## BaGaAlTe4 (space group P4/nbm), at 600 K
r²SCAN+rVV10 results
frequency below which heat is carried (50%): 27 cm-1
frequency below which heat is carried (90%): 81 cm-1

## Ba2MnTeO6 (space group Fm-3m), at 300 K
r²SCAN+U results
frequency below which heat is carried (50%): 78 cm-1
frequency below which heat is carried (90%): 180 cm-1

## KEuIrH₆ (space group F4̄3m, #216), calculated at 300 K
DFT (r2SCAN) results
frequency below which heat is carried (50%): 46 cm-1
frequency below which heat is carried (90%): 68 cm-1

## Y₃CuGeSe₇ (space group P6₃, #173), calculated at 600 K
DFT (r2SCAN) results
frequency below which heat is carried (50%): 32 cm-1
frequency below which heat is carried (90%): 101 cm-1

## SrBiSbO₆ (space group P3̄1c, #163), calculated at 600 K
DFT (r2SCAN) results
frequency below which heat is carried (50%): 57 cm-1
frequency below which heat is carried (90%): 146 cm-1

## SrCo₂(AsO₄)₂ (space group P1̄, #2), calculated at 300 K
r²SCAN+U results
frequency below which heat is carried (50%): 51 cm-1
frequency below which heat is carried (90%): 167 cm-1

## Cr₃B₇O₁₃Br (space group F4̄3c, #219), calculated at 600 K
r²SCAN+U results
frequency below which heat is carried (50%): 75 cm-1
frequency below which heat is carried (90%): 683 cm-1

## bixbyite Sc₂O₃, calculated at 300 K
DFT (r2SCAN) results
frequency below which heat is carried (50%): 82 cm-1
frequency below which heat is carried (90%): 210 cm-1

## LaCuO₂ (space group P6₃/mmc, #194), calculated at 600 K
DFT (r2SCAN) results
frequency below which heat is carried (50%): 43 cm-1
frequency below which heat is carried (90%): 120 cm-1

## CoMn₂Ti₂S₈ (space group C2/m, #12), calculated at 300 K
DFT (r2SCAN) results
frequency below which heat is carried (50%): 62 cm-1
frequency below which heat is carried (90%): 143 cm-1

## C40 NbSi₂ (space group P6₂22, #180), calculated at 600 K
DFT (r2SCAN) results
frequency below which heat is carried (50%): 119 cm-1
frequency below which heat is carried (90%): 222 cm-1

## BaCr₄S₇ (space group P2₁/c, #14), calculated at 300 K
DFT (r2SCAN) results
frequency below which heat is carried (50%): 64 cm-1
frequency below which heat is carried (90%): 196 cm-1

## BaTb₂O₄ (space group Pnma, #62), calculated at 300 K
DFT (r2SCAN) results
frequency below which heat is carried (50%): 56 cm-1
frequency below which heat is carried (90%): 131 cm-1

## ZnMnP₂O₇ (space group P2₁/c, #14), calculated at 600 K
r²SCAN+U results
frequency below which heat is carried (50%): 57 cm-1
frequency below which heat is carried (90%): 264 cm-1

## FeAsP (space group Pmn2₁, #31), calculated at 300 K
DFT (r2SCAN) results
frequency below which heat is carried (50%): 131 cm-1
frequency below which heat is carried (90%): 267 cm-1

## Nb₃SBr₇ (space group P3m1, #156), calculated at 600 K
r²SCAN+rVV10 results
frequency below which heat is carried (50%): 35 cm-1
frequency below which heat is carried (90%): 83 cm-1

## Ca3AsCl3 (space group Pm-3m), at 600 K
r²SCAN+rVV10 results
frequency below which heat is carried (50%): 50 cm-1
frequency below which heat is carried (90%): 155 cm-1

## Cu₂O(SeO₃)-II, calculated at 300 K
DFT (r2SCAN) results
frequency below which heat is carried (50%): 43 cm-1
frequency below which heat is carried (90%): 157 cm-1

## Ba₃Mg₂Cu₂Sb₄ (space group P3̄m1, #164), calculated at 300 K
r²SCAN+rVV10 results
frequency below which heat is carried (50%): 50 cm-1
frequency below which heat is carried (90%): 98 cm-1

## Si2BAs (space group I-42d), at 300 K
DFT (r2SCAN) results
frequency below which heat is carried (50%): 91 cm-1
frequency below which heat is carried (90%): 159 cm-1

## Bi₂ZnMnO₆ (space group R3, #146), calculated at 300 K
r²SCAN+U results
frequency below which heat is carried (50%): 42 cm-1
frequency below which heat is carried (90%): 103 cm-1

## K₂Mg(SeO₃)₂ (space group R3̄m, #166), calculated at 300 K
DFT (r2SCAN) results
frequency below which heat is carried (50%): 76 cm-1
frequency below which heat is carried (90%): 299 cm-1

## InIrO₄ (space group P2/c, #13), calculated at 300 K
DFT (r2SCAN) results
frequency below which heat is carried (50%): 66 cm-1
frequency below which heat is carried (90%): 151 cm-1

## GdYScSbO₇ (space group Imma, #74), calculated at 300 K
DFT (r2SCAN) results
frequency below which heat is carried (50%): 57 cm-1
frequency below which heat is carried (90%): 359 cm-1